{"compound": "Ag8Al3", "space_group": "C2/m", "system": "(100) surface, 8.8 Å film", "method": "r2SCAN+D3(BJ)-ATM+SOC", "calculated band gap [eV]": 0.0}